Computed values

Ti₂PbO₆ in #12 by r2SCAN meta-GGA => CBM shift per unit temperature at 300 K excluding lattice expansion 0.04 meV/K, CBM ZPR (fixed lattice) -92 meV, electron–phonon renormalisation of the conduction band minimum at 300 K with fixed lattice parameters -81 meV